DFT results

r²SCAN gives Ir1 Sr3 Zn3 in C2/m a mean Bader basin volume (Sr) of 22.5 Å³, a mean Bader basin volume (Ir) of 32.2 Å³ and a mean Bader basin volume (Zn) of 29.8 Å³. r²SCAN predicts that La5 Pd1 Zn4 in P4/mmm has a mean Bader basin volume (La) of 25.0 Å³, a mean Bader basin volume (Pd) of 28.2 Å³ and a mean Bader basin volume (Zn) of 26.9 Å³. r²SCAN predicts that Cr1 La6 O12 in R3̄ has a mean Bader basin volume (La) of 18.9 Å³, a mean Bader basin volume (Cr) of 6.3 Å³ and a mean Bader basin volume (O) of 14.8 Å³. r²SCAN predicts that F3 O4 P1 Sn3 in R3 has a mean Bader basin volume (Sn) of 26.3 Å³, a mean Bader basin volume (P) of 2.8 Å³, a mean Bader basin volume (O) of 15.7 Å³ and a mean Bader basin volume (F) of 15.6 Å³.